[DD-PBE0 on HSE06 geometries] 3C-SiC (F-43m), Al on Si's site next to a vacancy of C, 3C polytype, charge 0, spin 1/2, about Cs symmetry: net spin on all the Al atoms = 0.03 electrons, net spin on all the C atoms = 0.28 electrons, net spin on all the Si atoms = 0.69 electrons
[r2SCAN] N vacancy plus H close to the interface between Al₂SiO₅ and the (0001) face of GaN, 0.8 Å into the GaN from its (0001̄) nitrogen-face interface with Al₂SiO₅ (interface 2) (remark: one site in one model; a metastable level in HSE06; includes a wider rearrangement of the stack; its depth differs with its charge; the same calculation in HSE06 missed its lab check): transition level above valence band of GaN (+1/0) = 1.04 eV
[RPBE on r2SCAN+rVV10 geometries] Cs/InSe monolayer with one upper-face Se monovacancy (one Cs atom, no substrate) (remark: not checked against measurements; may not be converged): barrier to pass through the sheet from where it lands (from above) = 3.01 eV, barrier to pass through the sheet from where it lands (from below) = 3.17 eV
[r2SCAN with HSE06 band edges] ordered In₀.₂₅Al₀.₇₅As (P4̄3m), Au replacing In (Au_In), chemically ordered alloy, growth conditions giving the lowest formation energy, Δμ(Au) = 0 eV, Δμ(In) = -0.7 eV with respect to elemental Au and In (remark: a lower state may be missing; not checked against measurements): formation energy with Fermi level at valence band top (charge +1) = 1.42 eV, formation energy with Fermi level at valence band top (charge 0) = 1.79 eV
[r2SCAN+rVV10] (101̄0) face of beta-Si₃N₄ carrying 4.5 NH₂ sites and 4.5 NH sites per nm², band of the symmetric N-H stretch of hydrogen-bonded NH2 bonded to Si (6 modes per cell) at the reacting site before the step N-H* + HfCl4 → N-HfCl3* + HCl, cell area 1.3 nm²: mean length of the stretching bonds = 1.017 Å, Cartesian force constant between the bond's two atoms (along the bond) = 39.5 eV/Å², hydrogen-bond length from H to N = 2.13 Å
[r2SCAN+rVV10] amorphous InGaZnO₄ with 6.9 × 10¹⁴ OH groups/cm², reaction OH* + H2S → SH* + H2O (surface group's replacement), 1.16 nm² supercell (remark: not checked against measurements; a higher saddle may lie on the way; one patch of a glass that a learned potential made; other bonds change too; the saddle covers only a later part of the step): activation barrier (from an intermediate) = 0.39 eV, transition-state energy (relative to the separated reactants) = -0.57 eV, overall barrier (largest rise from any state to a later one, desorption included) = 1.10 eV
[RPBE//rev-vdW-DF2] the reaction H2* → 2 H* on Ru/Si-terminated CsCl-type RuSi(110) precovered with 14.4 Si per nm², 0.97 nm² cell: activation barrier from the adsorbed reactant = 1.02 eV, energy of the transition state relative to the gas-phase reactant = 1.03 eV
[rev-vdW-DF2//r2SCAN+rVV10] adsorbed XeF₂ on a bare β-Ga₂O₃ (010) surface, coverage 0.73 per nm², reacted: split into Xe (unbound) and 2 × F (on Ga), 2 Xe-F bonds opened (remark: not checked against measurements; the surface is metastable, as it has a lower form; other products may be lower): reactive adsorption energy from the gas (negative if exothermic) = -4.07 eV
[r2SCAN ΔSCF] amorphous In-Zn oxide (In:Zn = 1:3), O atom (neighbours Zn at 1.95 Å (which has 3 O), Zn at 1.98 Å (4 O), Zn at 2.10 Å (3 O), In at 2.22 Å (6 O), Zn at 2.41 Å (4 O); 2.23 Å from the defect) at an O vacancy with one H 3.7 Å away (charge -1; as H on metal; the missing O was bonded to 4 Zn; the metals nearest to the vacant site are Zn at 1.3 Å, Zn at 1.7 Å, Zn at 1.7 Å, Zn at 2.8 Å and In at 3.3 Å) (remark: not checked against measurements; a learned potential made the glass; it may ionize in a larger cell; metals trap two of the electrons, and in HSE06 such forms are almost never as stable as charge +1; includes a lasting rearrangement of the glass; without the cell's charged background, about 0.2 eV higher per unit of positive charge): core-level O 1s binding-energy shift (relative to its element's mean in the defect-free film) = -0.54 eV
[r2SCAN] 2H-MoS₂ (P6₃/mmc), N–Nb defect pair (N_S–Nb_Mo), 2H polytype, at the measured lattice, charge -1, Cs symmetry, local vibrational mode: the 2nd highest of 4: share of the mode's kinetic energy (on the defect's N) = 0.92, share of the mode's kinetic energy (on a Nb 2.03 Å from the defect's N) = 0.03, angle of the motion from the c axis (for the defect's N) = 87 degrees
[RPBE//rev-vdW-DF2] CH₃CHI adsorbed on Ru(0001) precovered with 1.3 dmpd per nm², 1.59 nm² cell, dmpd: 2,4-dimethylpentadienyl (remark: the same calculation in rev-vdW-DF2 missed its lab check on clean surfaces; the clean surface's cell may differ in width): change in adsorption energy from the clean surface (positive if weaker) = -1.31 eV
[optB88-vdW on rev-vdW-DF2 geometries] (0001) face of bare cobalt, ordered monolayer of the carboxylic acid C12H24O3 (R-COOH → RCOO* + ½ H2, R = 11-hydroxyundecyl), surface density 4.76 molecules per nm², 1 in each cell (remark: this kind of calculation missed its lab check; such changes were mostly too negative; noisy by about 0.05 eV): change in work function on coating = -2.15 eV